Computed values

According to r²SCAN, Al_In at the P core of the 90° Shockley partial dislocation in indium phosphide InP [No. 216] (Burgers vector 1/6⟨112⟩, line along ⟨110⟩, glide plane (111), core structure: glide set, with the double-period reconstruction, one defect per 16.7 Å of line) (remark: this method missed its lab check in Si) has a segregation energy to the dislocation for charge state 0, sign chosen so that positive means attraction of 0.19 eV.
At the HSE06 on r²SCAN geometries level, Ca_i at the 90° Shockley partial in Si [No. 227] (Burgers vector 1/6⟨112⟩, line along ⟨110⟩, glide plane (111), core structure: glide set, with the double-period reconstruction, one defect per 15.4 Å of line) (remark: the same calculation in r2SCAN missed its lab check) shows a binding energy to the dislocation (positive = attractive) at a Fermi level 0.09 eV above the VBM of 2.03 eV and a binding energy to the dislocation (positive = attractive) at a Fermi level 0.97 eV above the VBM of 2.07 eV.
At the dielectric-dependent r²SCAN hybrid on r²SCAN geometries level, Sc substituting for Si at the C-core vacancy-type Frank partial dislocation in SiC [No. 186] (4H, 1/4[0001] Burgers vector, ⟨11-20⟩ line, (0001) fault, lowest core configuration found, one defect per 12.3 Å of dislocation line) (remark: the same calculation in r2SCAN missed its lab check in Si; the clean core has a lower form, which was corrected for) shows a segregation energy to the dislocation for charge state -1, sign chosen so that positive means attraction of 2.46 eV.
At the r²SCAN level, B on Ga's site at the Ga core of the perfect 60° dislocation in GaAs [F-43m] (Burgers vector 1/2⟨110⟩, line along ⟨110⟩, glide plane (111), core structure: glide set, with a 5/7 ring and a single period, one defect per 16.0 Å of line) (remark: this method missed its lab check in Si) shows a segregation energy to the dislocation for charge state 0, sign chosen so that positive means attraction of 0.75 eV.
At the r²SCAN on PBEsol geometries level, the O interstitial at a ⟨100⟩ edge dislocation in Ta [No. 229] (dislocation with b = ⟨100⟩ lying along ⟨011⟩ in the (011) slip plane, defect–image distance 9.3 Å along the line) (remark: this method missed its lab check) shows an E_b to the dislocation, positive if attractive of 0.72 eV.
According to r²SCAN, S on N's site at the perfect basal screw dislocation in GaN [P63mc] (Burgers vector 1/3⟨11-20⟩, line along ⟨11-20⟩, core structure: shuffle set, in the middle of a six-membered ring, one defect per 12.7 Å of line) (remark: this method missed its lab check in Si) has a binding energy to the dislocation (positive = attractive) at a Fermi level 0.16 eV above the VBM of 0.93 eV and a binding energy to the dislocation (positive = attractive) at a Fermi level 2.15 eV above the VBM of 0.93 eV.
According to dielectric-dependent r²SCAN hybrid on r²SCAN geometries, Be on Al's site at the threading mixed (a+c) dislocation in AlN [P63mc] (Burgers vector 1/3⟨11-23⟩, line along [0001], glide plane (1-100), lowest core structure found, one defect per 10.0 Å of line) (remark: the same calculation in r2SCAN missed its lab check in Si; may not be converged with the cell's size) has a segregation energy to the dislocation for charge state -1, sign chosen so that positive means attraction of 2.20 eV.